| Formula | Space group | Functional | Result |
|---|---|---|---|
| BaMo2O2(P2O7)2 | P21/c | r2SCAN+U | stiffness coefficient c46 9.4 GPa |
| YMg5Pd2 | Immm | r²SCAN | stiffness coefficient c11 69.7 GPa; stiffness coefficient c12 46.8 GPa; stiffness coefficient c13 60.7 GPa; stiffness coefficient c22 104 GPa; stiffness coefficient c23 38.0 GPa; stiffness coefficient c33 94.0 GPa |
| ScRhZn11 | C2/m | r²SCAN | stiffness coefficient c11 168 GPa; stiffness coefficient c12 72.4 GPa; stiffness coefficient c13 70.8 GPa; stiffness coefficient c22 150 GPa; stiffness coefficient c23 93.2 GPa; stiffness coefficient c33 161 GPa |
| C6H6AgNO4 | P21/c | r2SCAN+rVV10 | stiffness coefficient c11 26.8 GPa; stiffness coefficient c12 17.0 GPa; stiffness coefficient c13 18.9 GPa; stiffness coefficient c22 73.8 GPa; stiffness coefficient c23 34.9 GPa; stiffness coefficient c33 42.2 GPa |